Calculated properties

With PET-OMAD-S (machine-learned potential), we obtain for ordered Sn₀.₅Si₀.₅O₂ in I4₁/amd, No. 141 a bulk modulus of 202 GPa.